First-principles data

formula & case & functional & shortest bond from adsorbate O to surface Y [Å] & maximum change in O–O bond length upon adsorption [Å] \\
\hline
O$_2$ on pristine cubic (bixbyite) Y$_2$O$_3$(111) & undissociated, 0.52 molecules/nm² & r2SCAN+rVV10 & 2.71 & 0.021 \\